r²SCAN run on Ti9PbO20 (space group #12) finished: density = 4.91 g/cm³, energy above competing phases = 33 meV/atom, cohesive energy = 6.45 eV/atom
r²SCAN run on Ti3O (space group #149) finished: density = 4.90 g/cm³, energy above competing phases = 10 meV/atom, cohesive energy = 5.74 eV/atom, states at Fermi level = 0.52 per eV per atom